monoclinic hafnium dioxide, N_i, spin-polarized, total moment 1 μB at charge state +2 and 0 μB at charge state +1 / HSE06 + one-dimensional multiphonon theory (remark: the host also self-traps holes; from an extrapolated curve; such values missed their lab check badly, and real capture can be far faster) / hole capture cross-section σp at 300 K via direct multiphonon emission, defect charge q = +1 before capture: 8.4e-17 cm² / hole capture cross-section σp at 150 K via direct multiphonon emission, defect charge q = +1 before capture: 1.2e-17 cm² / hole capture cross-section σp at 450 K via direct multiphonon emission, defect charge q = +1 before capture: 1.9e-16 cm² / nonradiative hole capture coefficient at 300 K, direct multiphonon emission, for a centre initially in charge state +1: 5.5e-10 cm³/s / activation energy of the hole capture cross section near 300 K for charge state +1: 0.06 eV
α-aluminium oxide (R-3c, no. 167), Ag_Al, off-centre Ag configuration, q = -2, n_def = 1 × 10^20 cm^-3, phonon–electron scattering omitted / r2SCAN + T-matrix and Boltzmann transport (remark: this method missed its lab check on dopants that give free carriers; the defect's scattering is probably a little low) / average rate of phonon scattering by defects at 2 THz from bond-stiffness changes alone: 1.1 ns⁻¹ / average rate of phonon scattering by defects at 3 THz from bond-stiffness changes alone: 5.8 ns⁻¹ / average rate of phonon scattering by defects at 4 THz from bond-stiffness changes alone: 24 ns⁻¹ / average rate of phonon scattering by defects at 6 THz from bond-stiffness changes alone: 150 ns⁻¹ / average rate of phonon scattering by defects at 8 THz from bond-stiffness changes alone: 190 ns⁻¹ / average rate of phonon scattering by defects at 12 THz from bond-stiffness changes alone: 210 ns⁻¹
gas-phase DEA reaction WO2I2 + e⁻ → WO2I⁻ + I / ωB97M-V//ωB97X-D3(BJ) (remark: not checked against measurements; includes a large, rough spin-orbit shift; spin-contaminated) / 0 K thermochemical threshold energy: 0.40 eV
the gas-phase ion-pair formation e⁻ + RhCp(CO)(SMe2) → Rh(CO)(SMe2)⁺ + Cp⁻ + e⁻ / r2SCAN-D4//ωB97X-D3(BJ) (remark: not checked against measurements; a ground state's spin is unsure) / 0 K thermochemical threshold energy: 8.40 eV
c-boron nitride, S_N, q = +1, n_def = 1 × 10²⁰ cm⁻³, no scattering by free carriers / r2SCAN + T-matrix and Boltzmann transport (remark: this method missed its lab check on dopants that give free carriers; the defect's scattering is probably a little low) / phonon thermal conductivity degradation (T = 300 K): 37 % / Δ(1/κ) at 300 K: 0.71 m K/kW
P63mc ZnO containing 2.6×10²¹ cm⁻³ of Lu_Zn substitutional defects (6.25% of Zn sites), periodic dopants in charge state q = 0, undoped lattice parameters from r2SCAN, w/o SOC / HSE06 on r2SCAN geometries (remark: not checked against measurements) / EF relative to the CB edge: 1.815 eV
vacuum-separated ZrO2 (111) slab containing 8 cation planes and constructed from the non-centrosymmetric orthorhombic structure (space group Pca2_1), polar along c, added OH⁻/H⁺ ion pairs at 1 per 46 Å² cell, anion on the positive face and cation on the negative / one-shot HSE06 on r2SCAN+rVV10 orbitals and geometries (remark: not checked against measurements; sensitive to the arrangement of H; the k-mesh can miss a band edge) / ionisation potential at the positive polar surface: 7.29 eV / ionization energy (IE) at the face with negative polarization charge: 6.75 eV / Eea (positively polarised face): 2.08 eV / electron affinity of the negative polar surface: 1.54 eV / calculated VBM–CBM gap (counting any surface states): 5.21 eV
α-quartz SiO2(0001) with 9.7 geminal silanols per nm², surface O atom (bonded to H and Si, and to Hf of the adsorbate; donating an H bond to O; 0.2 Å above the adsorbate-free surface's top heavy atom) beside intact adsorbed HfI4, coverage 0.70 per nm² / r2SCAN+rVV10 / bond length d(O-H): 0.99 Å / bond length d(O-Si): 1.68 Å / O(surface)-Hf(adsorbate) bond distance: 2.35 Å / length of the hydrogen bond donated to oxygen, measured between H and the acceptor: 1.89 Å
amorphous In-Ga mixed oxide with a molar In-to-Ga ratio of 2:1, O atom (bonded to 1 In and 3 Ga; 3.96 Å from the defect) at interstitial H (charge -1; as H on metal; nearest metals In at 1.9 Å, In at 1.9 Å, Ga at 2.5 Å, Ga at 2.6 Å and In at 3.2 Å) / DFT-r2SCAN (remark: such values missed their lab check; a learned potential made the glass; usually not the lowest form at this charge; includes a lasting rearrangement of the glass) / ¹⁷O NMR quadrupolar coupling parameter C_Q: 1.43 MHz / quadrupolar asymmetry: 0.26
reaction Ir(MeCp)(cod)(g) + 7 N2H4(g) → Ir(s) + 14 HCN(g) + 33/2 H2(g), cod: 1,5-cyclooctadiene / RPBE//rev-vdW-DF2 (remark: this method missed its lab check, putting depositions too far uphill) / reaction energy without zero-point or thermal corrections: 13.87 eV / reaction free energy at 200 °C with each gas at 1 bar: -6.00 eV / reaction free energy at 300 °C with each gas at 1 bar: -9.20 eV / reaction free energy at 400 °C with each gas at 1 bar: -12.44 eV
(0001) face of beta-Si3N4 carrying 6.0 NH2 sites and 6.0 NH sites per nm², band of the Mo-C stretch of C bonded to Mo and O (the lower in wavenumber of 2 such; one mode per cell) at the reacting site after the step Mo(CO)6 → Mo(CO)5* + CO, 1.5 nm² supercell / rev-vdW-DF2 (remark: the product may have lower forms) / avg. bond length (stretching bonds): 2.017 Å
an adlayer of SiF on Si-terminated IrSi(011) (axes b < a < c), 1.57 nm² cell / r2SCAN+rVV10//rev-vdW-DF2 (remark: not checked against measurements) / ΔEf per adsorbate at θ = 0.6 nm⁻² (ref. HF(g), SiH4(g), H2(g)): -2.27 eV / ΔEf per adsorbate at θ = 2.5 nm⁻² (ref. HF(g), SiH4(g), H2(g)): -2.62 eV / ΔEf per adsorbate at θ = 5.1 nm⁻² (ref. HF(g), SiH4(g), H2(g)): -2.49 eV / ΔEf per adsorbate at θ = 5.7 nm⁻² (ref. HF(g), SiH4(g), H2(g)): -2.38 eV / ΔEf per adsorbate at θ = 6.4 nm⁻² (ref. HF(g), SiH4(g), H2(g)): -2.25 eV / ΔEf per adsorbate at θ = 7.6 nm⁻² (ref. HF(g), SiH4(g), H2(g)): -2.08 eV
hexagonal tungsten carbide (P-6m2, no. 187), H_i migration, tunneling neglected, along the fastest direction [001] / r2SCAN + harmonic transition-state theory (remark: not checked against measurements) / base-10 logarithm of the diffusivity D (m²/s) at 100 °C: -13.9 / base-10 logarithm of the diffusivity D (m²/s) at 400 °C: -10.1 / base-10 logarithm of the diffusivity D (m²/s) at 800 °C: -8.3 / activation energy for diffusion from the Arrhenius slope at 400 °C: 0.65 eV / log10 of the diffusion pre-exponential factor D0 (m²/s) at 400 °C: -5.3
amorphous phase of Si4O5N2, reaction Si-N + HF → Si-F + H-N of one molecule with one Si-N bond, for one 1.62 Å Si–N bond selected for low transition-state energy, attacked Si coordinated by 3 N and 1 O, leaving N by 2 Si, Si–N–Si angle 142° / rev-vdW-DF2 on r2SCAN+rVV10 geometries (remark: not checked against measurements; a learned potential made the glass) / energy of the pre-reaction complex relative to the gas-phase molecule and the bare glass: -0.48 eV
amorphous In-Zn mixed oxide with a molar In-to-Zn ratio of 1:5, Zn atom (with a share of the trapped electrons; neighbours O at 1.93, 2.01 and 2.13 Å; nearest metal Zn at 2.66 Å; 1.6 Å from the defect) at an O vacancy (charge 0; the missing O was bonded to 1 In and 3 Zn; nearest metals Zn at 1.6 Å, Zn at 1.7 Å, In at 2.2 Å, Zn at 2.6 Å and Zn at 3.1 Å) / DFT-r2SCAN (remark: a learned potential made the glass) / number of s electrons gained within the atom's sphere on introducing the defect: 0.06
N dangling bond (backed by two Si) near the interface of SiO2 on Si3N4 (model 2), 1.2 angstroms inside the Si3N4 (amorphous) from interface 2 / DFT-r2SCAN (remark: one site in one model; one charge is only metastable; the glass itself may hold the carrier; the same calculation in HSE06 missed its lab check) / defect level (+1/0) above EV of a-Si3N4: -0.63 eV
gaseous RuCl(CO), name: carbonylchlororuthenium / B2GP-PLYP-D3(BJ)//ωB97X-D3(BJ) (remark: not checked against measurements; a ground state's spin is unsure) / IP_vert: 9.40 eV / IE_ad: 8.60 eV / vertical electron affinity EA_v: 2.46 eV / adiabatic electron affinity: 2.70 eV
reaction of HfF4 with Si2H6 to form Hf(SiH3)F3 and SiH3F in the gas phase / PBE0-D3(BJ)//ωB97X-D3(BJ) (remark: not checked against measurements) / ΔH‡ (298 K, singlet path, vs. separated reactants): 132.0 kJ/mol
ZrO2 + 6.25 at.% Al + 6.25 at.% Ta (cation basis), orthorhombic Pbca, antipolar, zero stress, one Zr28Al2Ta2O64 special quasirandom structure (SQS) / r2SCAN+rVV10 / effective coordination number of aluminum: 5.2 / average bond length of Al: 1.965 Å / effective coordination number of zirconium: 6.8 / average bond length of Zr: 2.145 Å / effective coordination number of tantalum: 6.7 / average bond length of Ta: 2.046 Å
polar Pca2₁ phase of Hf0.5Zr0.5O2 with 3.12 cat.% Ca and compensating vacancies on 1.56% of O sites, Zr16Hf15CaO63 SQS (one configuration), (111) film strained biaxially by +1%, collective polarization reversal with role reversal of polar and spacer layers / DFT (LDA) (remark: not checked against measurements) / transition-state energy for polarization switching, relative to the initial polar state: 46.3 meV per formula unit / energy of the polarization-reversed state with respect to the starting state, for a fixed dopant arrangement: 15.8 meV per formula unit / Ps = ΔP/2 along the c axis: 50.3 μC cm⁻²
amorphous In-Ga-Zn oxide (In:Ga:Zn = 2:2:1), O atom (bonded to 2 In, 1 Ga and 1 Zn at 1.92 to 2.35 Å), defect-free, quenched sample 3 / LAK on r2SCAN geometries (remark: such values missed their lab check; a learned potential made the glass) / ¹⁷O NMR quadrupolar coupling parameter C_Q: -2.82 MHz
polar Pca2_1 Hf0.5Zr0.5O2(001) slab between the (111) faces of two tungsten electrodes shorted together, monodomain ferroelectric 8 cation layers thick, bcc W strained to be commensurate with it, ordered cation sublattice, sharp interfaces, zero of polarization at cubic fluorite / r2SCAN+rVV10 (remark: not checked against measurements; the electrode is strained by up to 6.7%) / mid-film out-of-plane polarization as a fraction of the bulk value: 115 %
H2 adsorbed on Mo(110) already carrying 7.1 CO adsorbates per square nanometre, 1.12 nm² surface supercell / rev-vdW-DF2 (remark: this method missed its lab check on clean surfaces) / energy of adsorption (negative = exothermic): -0.23 eV
short-circuited IrO2(101)/AlN(0001)/IrO2(101) capacitor with a wurtzite film and O-terminated electrodes, film thickness 8 cation planes, misfit strain taken up by rutile IrO2, no domain walls / TASK on r2SCAN+rVV10 geometries (remark: the same calculation in HSE06 missed its lab check; an electrode reconstructed; an interface reacted) / φBn at the interface where P points from the electrode into the film: 4.38 eV / n-type SBH (polarization into the interface): 3.95 eV / hole SBH at the interface on the tail side of the polarization vector: 1.62 eV / EF − EV at the interface that the polarisation points towards: 2.04 eV
gas-phase reaction GeMe3Et → GeMe2Et + Me / a collision-limit estimate on ωB97M-V//PBE0-D3(BJ) (remark: not checked against measurements) / log10 of an upper bound on the high-pressure rate constant in s⁻¹ at 200 °C: -18.4 / log10 of an upper bound on the high-pressure rate constant in s⁻¹ at 300 °C: -11.9 / log10 of an upper bound on the high-pressure rate constant in s⁻¹ at 400 °C: -7.4
gas-phase dissociative electron attachment e⁻ + aniline → C6H6N (SMILES [NH]c1ccccc1) + H⁻ / ωB97M-V//ωB97X-D3(BJ) (remark: not checked against measurements) / 0 K thermochemical threshold energy: 3.13 eV
an isolated pair of neutral In and Cs atoms, lowest electronic state found, relative to the separate atoms / scalar-relativistic r2SCAN (remark: not checked against measurements) / pair interaction energy at an interatomic distance of 0.8 Å: 760.2 eV / pair interaction energy at an interatomic distance of 0.9 Å: 483.7 eV / pair interaction energy at an interatomic distance of 1 Å: 308.3 eV / pair interaction energy at an interatomic distance of 1.1 Å: 200.4 eV / pair interaction energy at an interatomic distance of 1.2 Å: 133.6 eV / pair interaction energy at an interatomic distance of 1.3 Å: 91.22 eV
InGaZnO4 (amorphous), O atom (neighbours Zn at 1.94 Å (which has 4 O), In at 2.14 Å (5 O), In at 2.14 Å (5 O), In at 2.34 Å (7 O)), sample 7, generated by quenching, no defect introduced / HSE06 ΔSCF on r2SCAN geometries (remark: not checked against measurements; a learned potential made the glass) / ΔEB(O 1s) with respect to the pristine-film O average: -0.25 eV
tetragonal Au2CaGe2 (I4/mmm, no. 139), crystal structure from r2SCAN / DFT-PBEsol / Fermi velocity averaged over the Fermi surface: 9.60 ×10⁵ m/s
dissociative electron capture by gaseous IrF4 to give IrF3 + F⁻ / PBE0-D3(BJ)//ωB97X-D3(BJ) (remark: not checked against measurements) / 0 K thermochemical threshold energy: 0.64 eV
clean Si(100) p(2×2) with asymmetric dimers, etch step (*Si)2(*SiCl)SiCl → (*Si)2SiCl2 + *Si (Cl moving from its neighbour; once the site has reacted with 1 Cl2), surface unit cell of 1.18 nm² / HSE06-D3(BJ)//r2SCAN+rVV10 (remark: not checked against measurements; the product is barely a minimum) / reaction energy: 1.82 eV
amorphous In-Zn mixed oxide with a molar In-to-Zn ratio of 1:1, Zn atom (bonded to 4 O at 1.91 to 2.07 Å) (the lower in coupling of 2 such), sample 4, generated by quenching, no defect introduced / HSE06 on r2SCAN geometries (remark: such values missed their lab check; a learned potential made the glass; the sign means little, as η is near 1) / C_Q(⁶⁷Zn): 18.3 MHz